First-principles data

Within HSEsol, a trigonal IrCuK2H6(11-20) slab [P-3m1, trigonal] (11.3 Å slab) is found to have a calculated E_gap of 2.78 eV.

Ta4AlSi [I422] was studied in PBEsol, where its calculated E_gap equals 0.00 eV.